Crystal, Space group, System, Functional, net magnetization [μ_B/atom]
O, P42/mnm, -, HISS, 1.00
FeMnNi4Pt2, C222, -, HSE06, 1.44
Cs2CuF6K double perovskite, -, -2.4% biaxial strain in the (111) plane, HSE06, 0.20
CN2Ni, R-3m, -4.5% biaxial strain in the (0001) plane, PBEsol+SOC, 0.00
CaFe2Ge4Ir2Sr, C222, -, optB86b-vdW, 0.25
CoNiPt4, P4/mmm, "+2.25% uniaxial strain along [100], other dimensions held", LDA, 0.62
CaGe2MnNi, I-4m2, -, LAK, 0.72
FGdSe, P4/nmm, -, B3LYP, 2.33
Fe2InRe, Fm-3m, on the lattice of MnFe2In, PBEsol+SOC, 0.48
CuF6Pb, R-3, -, r2SCAN, 0.12
O8Sn2TiV, Immm, -, r2SCAN+rVV10, 0.08
IrLa6O12, R-3, "+2.4% uniaxial strain along [0001], other dimensions held", AM05, 0.16